Calculated properties

trigonal Al2C4Mo3Nb3 (P3m1) by MS1 (remark: doubtful: it includes the strain energy of another functional's geometry) => enthalpy of formation -0.19 eV atom⁻¹
monoclinic Cl6FeH (C2/m), at p = 2 GPa by v2-sregTM => magnetic moment per atom 0.00 μB/atom
GaAlAs2 (C2/m), on the lattice of GaAlP2 by r2SCAN => average distance from each atom to its closest neighbor 2.373 Å, As-site bond length averaged over the 4 nearest neighbours 2.375 Å
rock-salt CaTe (Fm-3m) by PBEsol => Poisson's ratio (Voigt–Reuss–Hill average) 0.241, longitudinal wave speed c_L in a polycrystal 4.085 km/s, v_t (polycrystal) 2.385 km/s, Debye temperature from elastic constants 250.0 K
tetragonal Co4Ni (I4/m) by HSE06 (remark: doubtful: the cell isn't fully relaxed) => calculated energy band gap 0.00 eV
Ti2PtNiGe2 (R3m), -1% uniaxial strain along [0001] by r2SCAN => energy difference ΔE with respect to the unstrained lattice 1.207 meV per atom, uniaxial tensile stress (negative in compression) -2.393 GPa
tetragonal In2Ir2La (I4/mmm) by PBEsol => Drude ħω_p (rms average over x, y and z) 4.206 eV, ħω_p,ab 3.415 eV, Drude ħω_p (c-axis component) 5.454 eV, direction-averaged ρλ 15.47 10⁻¹⁶ Ω m², resistivity–mean free path product in the basal plane 22.73 10⁻¹⁶ Ω m², bulk resistivity × MFP, c direction 9.441 10⁻¹⁶ Ω m²
tetragonal CoFePt2 (P4/mmm) by PET-OMat-S (machine-learned potential) => largest normal-mode wavenumber at the simulation cell's Brillouin-zone center 267.4 cm-1
InGaSSe (C2/m) by rVV10 => enthalpy of formation -0.52 eV atom⁻¹
orthorhombic InS (Pnnm), +1% (001) biaxial strain by PBEsol => lowest zone-center optical phonon frequency (negative if imaginary) 41.57 cm-1, mean high-frequency relative permittivity 10.38, static refractive index n(0) averaged over directions 3.222
ZnBe4Se2Te3 (I-4m2) by MACE-MPA-0 (machine-learned potential) => enthalpy of formation -0.51 eV atom⁻¹
V2Mn3Al (Cmmm), -0.8% uniaxial strain along [100] by PBEsol (remark: doubtful; without LO-TO splitting) => highest phonon wavenumber at q = 0 (without LO–TO splitting) 441 cm-1
Ti4Ru3Cu (Pmmm) by r2SCAN => density of electronic states g(E) within roughly 0.2 eV on either side of the Fermi level 0.604 states/eV per atom
monoclinic B4NbTi3 (Cm) by HSE06 => longitudinal wave speed c_L in a polycrystal 9.884 km/s, v_t (polycrystal) 6.322 km/s, Debye temperature from elastic constants 939.8 K
Sc5SbAs4 (Immm) by SCAN (remark: doubtful: it includes the strain energy of another functional's geometry) => enthalpy of formation -1.42 eV atom⁻¹
orthorhombic Al2NP (Pmn21), biaxially strained by +2% in the (001) plane, cell otherwise fixed by mBJ => calculated minimum direct energy gap 1.045 eV
BaScCu2Ge2 (P-3m1) by PBEsol => electrical resistivity at 300 K 32.4 μΩ-cm
orthorhombic Ag4Al (Immm), at p = 10 GPa by PET-OMAD-S (machine-learned potential) => lowest zone-center optical phonon frequency (negative if imaginary) 67.92 cm-1
Ruddlesden–Popper K2O7SrTa2, at p = 9 GPa by r2SCAN => lowest zone-center optical phonon frequency (negative if imaginary) 71.25 cm-1, mean high-frequency relative permittivity 3.909, static refractive index n(0) averaged over directions 1.977, n_e − n_o -0.090
tetragonal Al2NbNi (P4/mmm) by r2SCAN => D_calc 5.950 g/cm³, average distance from each atom to its closest neighbor 2.708 Å, unit cell dimension a 3.916 Å, length of lattice vector c 3.741 Å, Ni-site bond length averaged over the 12 nearest neighbours 2.728 Å
orthorhombic BrCl5CsSnTl (Imm2) by r²SCAN+SOC => conduction-band effective mass 0.52 m_0
Sc4InN5 (Immm) by HSE06 => calculated minimum direct energy gap 1.886 eV
monoclinic Al3As3GaP (Cm) by HSE12s => cell volume per atom 22.2 Å³/atom
tetragonal Au3MgMo2 (P4/mmm), cell parameters taken from MgMo2Rh3 by MS-B86bl => density of electronic states g(E) within roughly 0.2 eV on either side of the Fermi level 0.667 states/eV per atom